First-principles data

With PBE0-D3(BJ), we obtain for the gas-phase reaction Hf(NEtMe)(OMe)3 → Hf(NHMe)(OMe)3 + C2H4 (remark: not checked against measurements) a one-step enthalpy of the transition state relative to the reactants at 298 K of 274.1 kJ mol⁻¹ and a ΔS^‡ for one step at 298 K, 1 bar of -8 J/(mol K).

With RPBE, we obtain for Ti in the Σ = 5 (310) symmetric tilt boundary of fcc Al, tilt axis [001] (0.99 solute atoms per nm²) (remark: the same calculation in r2SCAN missed its lab check; the solute's site lies off the boundary plane) an impurity segregation energy at its preferred segregation site, relative to its preferred site in bulk aluminum (negative if bound) of 0.06 eV.

Calculations on the reaction O-[C3H9Si]* + Ru(EtCp)2 → O-Ru(EtCp)* + [C3H9Si]EtCp (Ru(EtCp)2 = bis(ethylcyclopentadienyl)ruthenium) at a full inhibitor layer of (dimethylamino)trimethylsilane (bound by SiMe3(NMe2) + H* → SiC3H9* + C2H7N; 2.5 per nm²), less one molecule per cell, on amorphous HfO$_{2}$ with 6.7 OH/nm² (1.19 nm² cell, gas at 10 Pa) with transition-state theory on optB88-vdW//r²SCAN+rVV10 (remark: not checked against measurements; a higher saddle may lie on the way; an unconfirmed saddle; one patch of a glass that a learned potential made; with estimated vibrations) yield a log10 of the first-order rate constant for reaction of the adsorbed species, in s⁻¹, at 250 °C of -27.7.

Calculations on a Si atom (bonded to 1 N at 1.82 Å and 3 Si at 2.37 to 2.42 Å; bonded to the added N; 2.0 Å into the Si from the interface) at a Si dangling bond (backed by three Si, a centre of the Pb family) with N in place of the Si (charge 0; 1.1 Å into the Si from the interface) in a stack of model structure 3 for the SiO$_{2}$-on-Si(001) system with HSE (remark: one small model of the interface) yield an IAO-derived net atomic charge q(Si) in the ground state of 0.35 e.

With r²SCAN+rVV10//rev-vdW-DF2, we obtain for the reaction Al(N(CH3)2)(CH3)* → Al(CH3)* + N(CH3)2* on Mo(111) (remark: the same calculation in rev-vdW-DF2 missed its lab check) a barrier height from the adsorbed reactant to the transition state of 0.54 eV.

Calculations on F on C's site next to Ti on Si's site in 4H-SiC (P63mc) (4H polytype, charge +3, C1 symmetry) with PBEsol at r²SCAN's lattice yield a shortest F–Si bond length at the defect of 2.000 Å.

Calculations on Cl on N's site in BN (F-43m) (charge +1, 1 unpaired electron) with GGA-PBEsol (remark: rough, as it relaxed to another structure than r2SCAN's; that move may be an artifact of one k-point) yield a nearest-neighbor Cl–B distance of 1.85 Å and a d(Cl–B) for the 2nd–4th nearest B atoms of 1.89 Å.

Calculations on the gas-phase reaction GeCl3(NiPr2) → GeCl3(NHiPr) + propene with transition-state theory on r²SCAN-D4//PBE0-D3(BJ) (remark: not checked against measurements) yield a log10 of the high-pressure-limit rate constant in s⁻¹ at 200 °C of -13.3, a log10 of the high-pressure-limit rate constant in s⁻¹ at 300 °C of -8.6 and a log10 of the high-pressure-limit rate constant in s⁻¹ at 400 °C of -5.3.